crystal & symmetry & case & functional & remark & result \\
\hline
monoclinic La8P4Se2S & C2/m & uniaxially strained by -2.4% along [010], zero transverse strain & HSE12+SOC & - & density of electronic states g(E) within roughly 0.4 eV on either side of the Fermi level 0.360 states/eV per atom \\
orthorhombic Ti3HfC3 & Cmcm & - & DFT (LDA) & - & density of electronic states g(E) within roughly 0.4 eV on either side of the Fermi level 0.415 states/eV per atom \\
tetragonal MnPt7 & I4/mmm & under uniaxial strain of +2.25% in the [001] direction & DFT-PBEsol & - & density of electronic states g(E) within roughly 0.4 eV on either side of the Fermi level 1.143 states/eV per atom; highest spin moment of any atom 3.836 μB \\
tetragonal Ti5Al11 & P4mm & - & DFT (r2SCAN) & - & density of electronic states g(E) within roughly 0.4 eV on either side of the Fermi level 0.436 states/eV per atom \\
Ga6AlAsSb6 & R3m & +1% biaxial strain in the (0001) plane & DFT (r2SCAN) & - & density of electronic states g(E) within roughly 0.4 eV on either side of the Fermi level 0.049 states/eV per atom; E_strain 2.048 meV atom⁻¹; average in-plane stress (tensile positive) 1.218 GPa \\
tetragonal FeN & I4/mmm & - & DFT-PBEsol & - & density of electronic states g(E) within roughly 0.4 eV on either side of the Fermi level 1.153 states/eV per atom; Voigt–Reuss–Hill shear modulus 85.98 GPa; Young's modulus E in the Hill approximation 231.4 GPa; highest spin moment of any atom 1.985 μB; Poisson's ratio (Voigt–Reuss–Hill average) 0.345; longitudinal sound velocity v_l (polycrystalline) 7.121 km/s \\
rhombohedral Zn2SbNi3O8 & R-3m & - & DFT-PBEsol & not the ground state & density of electronic states g(E) within roughly 0.4 eV on either side of the Fermi level 0.238 states/eV per atom; near-E_F spin polarization 80.47 %; Voigt–Reuss–Hill shear modulus 62.96 GPa; Young's modulus E in the Hill approximation 168.6 GPa; elastic stiffness c11 255.6 GPa; elastic stiffness c12 138.2 GPa \\
CoAuCu2In8 & I4/mmm & - & hybrid DFT (HSE06) & - & density of electronic states g(E) within roughly 0.4 eV on either side of the Fermi level 0.369 states/eV per atom \\
hexagonal NbS2 & P63/mmc & under uniaxial strain of -3% in the [11-20] direction & HSE06+D3(BJ) & - & density of electronic states g(E) within roughly 0.4 eV on either side of the Fermi level 0.446 states/eV per atom; E_strain 10.00 meV atom⁻¹; stress along the uniaxial loading direction (positive for tension) -6.336 GPa \\
monoclinic Hf4Pt2In5 & P2/m & under biaxial strain of -2.25% in the (001) plane, other dimensions fixed & DFT-PBEsol & - & density of electronic states g(E) within roughly 0.4 eV on either side of the Fermi level 0.518 states/eV per atom; E_strain 14.86 meV atom⁻¹; average in-plane stress (tensile positive) -5.387 GPa \\
trigonal Hf3SnSe7Te & P3m1 & - & TM & - & density of electronic states g(E) within roughly 0.4 eV on either side of the Fermi level 0.167 states/eV per atom \\
rhombohedral Co3BiO8 & R-3m & P = 20 GPa & DFT (LDA) & - & density of electronic states g(E) within roughly 0.4 eV on either side of the Fermi level 0.742 states/eV per atom; near-E_F spin polarization -57.28 %; highest spin moment of any atom 0.517 μB \\
orthorhombic Ti2PtSiGe & Immm & - & hybrid DFT (HSE06) & doubtful: the average over energy may be far from the value at the Fermi level itself, and can even change the other way & density of electronic states g(E) within roughly 0.4 eV on either side of the Fermi level 0.410 states/eV per atom \\
tetragonal Al2Ru & P4/mmm & - & WC & - & density of electronic states g(E) within roughly 0.4 eV on either side of the Fermi level 0.404 states/eV per atom \\
triclinic NbMoWPt2Si6 & P1 & - & r2SCAN+SOC & doubtful: the average over energy may be far from the value at the Fermi level itself, and can even change the other way & density of electronic states g(E) within roughly 0.4 eV on either side of the Fermi level 0.433 states/eV per atom \\
Ca2PdPt5Al4 & Cmmm & - & hybrid DFT (HSE06) & doubtful & density of electronic states g(E) within roughly 0.4 eV on either side of the Fermi level 0.209 states/eV per atom \\
orthorhombic PtRhNiAl3 & Pmmm & - & DFT-PBEsol & - & density of electronic states g(E) within roughly 0.4 eV on either side of the Fermi level 0.386 states/eV per atom; energy relative to the I4/mmm ordering 3.216 meV atom⁻¹ \\
tetragonal Ta2TiNb12 & I4/m & under uniaxial strain of -2.25% in the [001] direction & HSEsol & - & density of electronic states g(E) within roughly 0.4 eV on either side of the Fermi level 1.191 states/eV per atom \\
tetragonal Pu4YCo3 & I4/mcm & - & DFT-PBEsol & doubtful & density of electronic states g(E) within roughly 0.4 eV on either side of the Fermi level 2.729 states/eV per atom; near-E_F spin polarization 69.62 %; highest spin moment of any atom 4.469 μB \\
orthorhombic Ga2Sn4BiAs & Aem2 & - & DFT (LDA) & - & density of electronic states g(E) within roughly 0.4 eV on either side of the Fermi level 0.165 states/eV per atom \\
monoclinic Pd8AuGe2 & C2/m & -3% (001) biaxial strain & DFT-PBEsol & - & density of electronic states g(E) within roughly 0.4 eV on either side of the Fermi level 0.478 states/eV per atom; E_strain 17.93 meV atom⁻¹; average in-plane stress (tensile positive) -5.902 GPa \\
cubic EuHg & Pm-3m & initially CsCl-type & hybrid DFT (HSE06) & - & density of electronic states g(E) within roughly 0.4 eV on either side of the Fermi level 0.534 states/eV per atom; near-E_F spin polarization -2.52 %; highest spin moment of any atom 7.010 μB \\
V12Sn2SiGe & Fm-3 & - & vdW-DF2 & - & density of electronic states g(E) within roughly 0.4 eV on either side of the Fermi level 1.303 states/eV per atom \\
monoclinic WMoRuCo5 & C2 & - & optPBE-vdW & - & density of electronic states g(E) within roughly 0.4 eV on either side of the Fermi level 0.918 states/eV per atom \\